DFT results

When Ca5Cu2Sn (I4/mcm) is calculated with DFT-r2SCAN, the colour CIELAB (L*) is 80, the colour CIELAB (a*) is 1, the colour CIELAB (b*) is 9 and the colour CIELAB (C*) is 9.